At the RPBE level, nickel monoaluminide (Pm-3m) (under [221] uniaxial tensile stress) (remark: past the first instability in r2SCAN) shows a tensile stress (true) at 10% extension of 15.9 GPa, a tensile stress (true) at 12.5% extension of 17.8 GPa, a tensile stress (true) at 15% extension of 19.1 GPa, a tensile stress (true) at 17.5% extension of 19.5 GPa, a tensile stress (true) at 20% extension of 19.6 GPa and a tensile stress (true) at 22.5% extension of 19.3 GPa.
At the PBEsol level, zirconium oxide (P2_1/c) (baddeleyite-type, a < b < c setting, β = 99°, fully relaxed uniaxial tension in the [001] direction) shows a tensile stress (true) at 9.7% extension of 18.0 GPa.
At the PBEsol level, an ordered alloy with selenium at a site fraction x = 1/16 on the tungsten sublattice of tungsten (Im-3m) (neutral W15Se supercell, space group Pm-3m, uniaxial tension along [100], transverse stresses relaxed) shows a tensile stress (true) at 1% extension of 3.41 GPa, a tensile stress (true) at 2.5% extension of 8.10 GPa, a tensile stress (true) at 5% extension of 14.7 GPa, a tensile stress (true) at 7.5% extension of 19.9 GPa, a tensile stress (true) at 10% extension of 23.3 GPa and a tensile stress (true) at 12.5% extension of 24.9 GPa.
According to PBEsol, NbAl3 (I4/mmm) (D022 structure, under a constant hydrostatic pressure of 8 GPa, in tension along [001], other stresses relaxed, stress and strain counted from the hydrostatic state) (remark: past the first instability in r2SCAN) has a tensile stress (true) at 20% extension of 38.0 GPa, a tensile stress (true) at 22.5% extension of 39.3 GPa, a tensile stress (true) at 25% extension of 40.0 GPa, a tensile stress (true) at 27.5% extension of 40.3 GPa, a tensile stress (true) at 30% extension of 40.1 GPa and a tensile stress (true) at 32.5% extension of 39.6 GPa.